Computed values

Br6 Ca1 Ge1 Rb2 (No. 225)
functional: r2SCAN+rVV10
ΔH<sub>f</sub>: -1.65 eV/atom

Ca1 Zn17 Zr1 (No. 160)
functional: r²SCAN
ΔH<sub>f</sub>: -0.20 eV/atom

Cu2 Ga2 Hf1 (No. 139)
functional: r²SCAN
average Bader volume of Hf: 15.5 Å^3
average Bader volume of Cu: 13.8 Å^3
average Bader volume of Ga: 16.3 Å^3

Mg<sub>3</sub>[BPO<sub>4</sub>(OH)<sub>3</sub>]<sub>2</sub>·6H<sub>2</sub>O (No. 2)
functional: r2SCAN+rVV10 shifted to the HSE06 gap
refractive index in the long-wavelength limit: 1.54
electronic dielectric constant: 2.36
real part of the complex refractive index at 589 nm: 1.54
birefringence Δn at long wavelengths: 0.024
double refraction for 589 nm light: 0.024
constringence: 93
lab value: refractive index 1.54 (lueneburgite, at 589 nm)

KFe(SO<sub>4</sub>)<sub>2</sub> (ferric potassium sulfate) (No. 147)
functional: r2SCAN+U
ab-plane hole mass: 8.4 m_0
hole effective mass along [001]: 4.5 m_0

La2Ag4Ga3Sn (P-4m2)
functional: r²SCAN
interband ε<sub>2</sub> at 3 eV: 10
interband ε<sub>2</sub> at 5 eV: 6.7

LaIrIn4 (Cmcm)
functional: r²SCAN
plasma frequency ω<sub>p</sub>: 4.16 eV
root-mean-square Fermi velocity: 6.78 ×10⁵ m/s
product of electrical resistivity ρ and carrier mean free path λ: 20.3 ×10⁻¹⁶ Ω m²
lowest plasma frequency ω<sub>p</sub>: 3.02 eV
maximum plasma frequency: 5.06 eV
ρλ product along the best axis: 13.5 ×10⁻¹⁶ Ω m²

RhMoO4 (I41md)
functional: HSE06
calculated E<sub>gap</sub>: 1.35 eV